Calculated properties

DD-PBE0 on HSE06 geometries predicts that a pair made of an oxygen atom occupying a nitrogen lattice site and a nitrogen-site vacancy in β-Si3N4 (spin-1/2 complex with charge +1 and roughly Cs symmetry, on one N site with 3 bonds to Si averaging 1.73 Å and another with 3 averaging 1.74 Å) (remark: this charge is never the stable one) has a net spin magnetization summed over all N sites of 0.31 electrons, a net spin magnetization summed over all O sites of 0.04 electrons and a net spin magnetization summed over all Si sites of 0.66 electrons.